Calculated properties

Crystal & System & Functional & Remark & Energy relative to the perovskite phase [meV per formula unit] \\
\hline
SrZrO$_3$ in the ilmenite (FeTiO3-type) structure & cell relaxed at zero pressure & GGA-PBEsol & not checked against measurements; the ilmenite-type cell's phonons weren't tested & 303.0 \\
hexagonal 4H-LaScO$_3$ & cell relaxed at zero pressure & LDA & not checked against measurements; the 4H hexagonal cell's phonons weren't tested & 626.9 \\
4H hexagonal CaZrO3 & stress-free & LDA & not checked against measurements; the 4H hexagonal cell's phonons weren't tested & 576.4 \\
defect-pyrochlore CdZrO3 & stress-free & LDA & not checked against measurements; the defect-pyrochlore cell is probably only metastable; the defect-pyrochlore cell's phonons weren't tested & 1873.8 \\
NaNbO$_3$ (defect pyrochlore) & cell relaxed at zero pressure & GGA-PBEsol & not checked against measurements; the defect-pyrochlore cell is probably only metastable; the defect-pyrochlore cell's phonons weren't tested & 531.4 \\
hexagonal 4H-YScO$_3$ & cell relaxed at zero pressure & GGA-PBEsol & not checked against measurements; the 4H hexagonal cell is probably only metastable; the 4H hexagonal cell's phonons weren't tested & 432.9 \\
hexagonal 4H-SrSnO$_3$ & cell relaxed at zero pressure & GGA-PBEsol & not checked against measurements; the 4H hexagonal cell's phonons weren't tested & 431.4 \\
PrAlO$_3$ in the ilmenite (FeTiO3-type) structure & cell relaxed at zero pressure & GGA-PBEsol & not checked against measurements; the ilmenite-type cell's phonons weren't tested & 1437.8 \\
SrCeO$_3$ (defect pyrochlore) & cell relaxed at zero pressure & HSE06 on r2SCAN+rVV10 geometries & not checked against measurements; the defect-pyrochlore cell is probably only metastable; the defect-pyrochlore cell is partly reconstructed; the defect-pyrochlore cell's phonons weren't tested & 362.0 \\
CaSnO$_3$ in the ilmenite (FeTiO3-type) structure & cell relaxed at zero pressure & r2SCAN+rVV10 & not checked against measurements; the ilmenite-type cell's phonons weren't tested & 112.9 \\
hexagonal 4H-BaTiO$_3$ & cell relaxed at zero pressure & r2SCAN+rVV10 & not checked against measurements; the 4H hexagonal cell's phonons weren't tested & 182.6 \\
PbHfO$_3$ (defect pyrochlore) & cell relaxed at zero pressure & GGA-PBEsol & not checked against measurements; the defect-pyrochlore cell's phonons weren't tested & 590.0 \\
hexagonal 4H-LaGaO$_3$ & cell relaxed at zero pressure & LDA & not checked against measurements; the 4H hexagonal cell's phonons weren't tested & 441.2 \\
AgNbO$_3$ in the ilmenite (FeTiO3-type) structure & cell relaxed at zero pressure & GGA-PBEsol & not checked against measurements; the ilmenite-type cell's phonons weren't tested & -52.3 \\
hexagonal 4H-TbScO$_3$ & cell relaxed at zero pressure & GGA-PBEsol & not checked against measurements; the 4H hexagonal cell's phonons weren't tested & 487.8 \\
PbZrO$_3$ in the ilmenite (FeTiO3-type) structure & cell relaxed at zero pressure & r2SCAN+rVV10 & not checked against measurements; the ilmenite-type cell's phonons weren't tested & 314.1 \\